Calculated properties

crystal	system	theory	remark	result
substrate-free HfO2 film with a thickness of 6 cation layers, cut parallel to the (100) plane of the polar Pca21 crystal	P ∥ c, 2 NH3(ads) per face, 25 Å² cell	r2SCAN+rVV10	not checked against measurements; it may have no barrier to the lower form; only metastable	surface formation energy (mean of both faces, relative to the crystal and free NH3 at 0 K) 0.62 J m-2; total energy referenced to the bulk monoclinic (P21/c) crystal and isolated NH3 molecules at T = 0 K 207.4 meV per cation; E_ads per NH3 on the clean slab (negative if exothermic) -1.078 eV; relative energy (vs. this slab's lowest-energy structure found) 19 meV per cation
free-standing (111) slab of monoclinic (P21/c) Hf0.5Zr0.5O2 with 5 cation layers	Hf and Zr occupying alternate planes, 1×2 surface unit cell, adsorbate-free	r2SCAN on r2SCAN+rVV10 geometries	not checked against measurements	surface formation energy (mean of both faces) 1.41 J m-2; relative energy with the bulk monoclinic (P21/c) phase set to zero 431.1 meV per cation; absolute vacuum-level difference between the two surfaces 0.01 eV
substrate-free ZrO2 film with a thickness of 6 cation layers, cut parallel to the (100) plane of the polar Pca21 crystal	polar axis: c, surface substitution: one O by 2 F, substitutions per face: 2, cell area: 26 Å²	PBEsol on r2SCAN+rVV10 geometries	not checked against measurements	surface formation energy (mean of both faces, relative to the crystal and free HF and H2O at 0 K) -1.03 J m-2; energy above the monoclinic bulk (space group P21/c), with HF and H2O referenced to the free molecules at 0 K -224.8 meV per cation; energy of the uncleaved crystal above the bulk monoclinic phase (space group P21/c) 52.3 meV per cation; energy of the exchange reaction between the bare film and HF, evolving H2O, per O replaced by 2 F (negative if exothermic) -2.001 eV; absolute vacuum-level difference between the two surfaces 0.00 eV